According to r2SCAN+rVV10, wurtzite-type Al$_{0.75}$Sc$_{0.25}$N with boron substituted on 8.33% of the cation sites ((0001) film, 0% biaxial strain, one Al$_{32}$Sc$_{12}$B$_4$N$_{48}$ SQS) has an effective coordination number of N of 3.2 and a mean bond length of nitrogen atoms of 1.833 Å.
At the HSE06 on r2SCAN+rVV10 geometries level, Al$_{0.67}$Sc$_{0.33}$N:Mg (layered hexagonal, planarity enforced, Mg = 18.8% of cations, compensating V_N = 6.25% of N sites) (zero stress, one Al$_{23}$Sc$_{16}$Mg$_9$N$_{45}$ special quasirandom structure (SQS)) (remark: this method missed its lab check) shows a computed band-gap energy (counting any defect levels) of 1.68 eV.
According to ωB97M-V//PBE0-D3(BJ), the gas-phase reaction BiH2(NH2) → BiH + NH3 (remark: not checked against measurements; the products need a change of spin) has a single-step enthalpy barrier at 298 K of 157.1 kJ/mol, a one-step free-energy barrier, ΔG‡, at T = 298 K and p = 1 bar of 156 kJ/mol, a one-step free-energy barrier, ΔG‡, at T = 500 K and p = 1 bar of 156 kJ/mol and a one-step free-energy barrier, ΔG‡, at T = 700 K and p = 1 bar of 156 kJ/mol.
At the TASK on r2SCAN geometries level, heavily antimony-doped β-Ga$_2$O$_3$ (C2/m) with dopants occupying 8.33% of the gallium sites (3.2×10²¹ atoms/cm³) (periodic neutral impurity centers of C$_{1h}$ symmetry, 6 O in the first coordination shell, pristine r2SCAN lattice vectors, non-SOC calculation) (remark: not checked against measurements) shows a mean energy of the Sb p level in the conduction band (above the valence band edge) of 7.45 eV, a bottom of the Sb p level in the conduction band (above the valence band edge) of 6.39 eV, a top of the Sb p level in the conduction band (above the valence band edge) of 9.11 eV, a filling of the Sb p level in the conduction band of 0.0 % and a share on Sb of the Sb p level in the conduction band of 33 %.
According to RPBE on r2SCAN geometries, a germanium-for-aluminum substitution (GeAl) in copper dialuminide in I4/mcm, tetragonal (remark: not checked against measurements) has an E$_{sol}$(Ge), μ_Ge = E$_{bulk}$(Ge), μ_Al = E$_{bulk}$(Al) of 0.38 eV.
At the DFT (r2SCAN) level, an In atom (bonded to 6 O; 2.87 Å from the defect) at an O vacancy holding two H (charge 0; as two H on metals; the missing O was bonded to 4 In; nearest metals In at 2.0 Å, In at 2.2 Å, In at 2.3 Å, In at 2.6 Å and In at 3.7 Å) in amorphous In2O3 (remark: not checked against measurements; a learned potential made the glass; with the core hole its sign may differ) shows an initial-state ΔBE(In 1s) vs. the In mean in the defect-free film of -0.19 eV and an initial-state ΔBE(In 1s) vs. the same atom without the defect of 0.07 eV.
At the RPBE on rescaled r2SCAN geometries level, a freestanding 0.72 nm (100) film of copper in Fm-3m, cubic (4 atomic layers thick, top surface covered by an ordered nitrogen overlayer at 7.8 atoms nm⁻²) shows an electronic density of states D(E$_F$) per atom of the conducting material of 0.277 states/(eV atom).
According to DFT (r2SCAN), the fluorine-on-oxygen substitutional defect in InGaZnO$_4$ (amorphous) (where the host O had bonds of 2.02 Å to Ga and 2.11, 2.16 and 2.29 Å to In, Fermi level at the bottom of the conduction band, with respect to 1/2 F$_2$ and 1/2 O$_2$) (remark: a learned potential made the glass; not checked against measurements; one site in one model) has a charged-state formation energy (q = +1) of -1.25 eV.
At the ωB97X-D3(BJ) level, the gas-phase reaction WCl5 + Si(NH2)3 → WCl4 + SiCl(NH2)3 (second reactant: a molecular model of a K centre, which is a threefold Si with an unpaired electron; surface modeled: silicon nitride) (remark: the pair has a much lower bound form, so the molecule may stay on the site instead) shows a molar reaction entropy Δ$_r$S at T = 298 K and p = 1 bar of -4.5 J/(mol K) and a ΔZPE_rxn of 4.4 kJ/mol.
According to rev-vdW-DF2, AlH2Cp adsorbed on Al/Co-terminated CoAl(110) has a change in zero-point vibrational energy (ZPVE) upon adsorption of -0.01 eV, a net Bader charge of the adsorbate of -0.60 e, a change in work function due to adsorption of one adsorbate per 0.91 nm² of -0.59 eV and a largest harmonic frequency of the adsorbed species of 3045 1/cm.
According to r2SCAN+rVV10, Mn_Mo defect in a free-standing 2H-MoTe$_2$ monolayer (remark: not checked against measurements) has a formation energy when neutral (from α-Mn and bcc Mo) of 0.88 eV.
At the optB88-vdW//rev-vdW-DF2 level, Hacac adsorbed on Al/Rh-terminated RhAl(110) (Hacac: acetylacetone (enol)) (remark: the same calculation in rev-vdW-DF2 missed its lab check on binding energies) shows a free energy of adsorption with harmonic vibrational contributions at 200 °C and 10 Pa of 0.32 eV, a free energy of adsorption with harmonic vibrational contributions at 300 °C and 10 Pa of 0.65 eV and a free energy of adsorption with harmonic vibrational contributions at 400 °C and 10 Pa of 0.96 eV.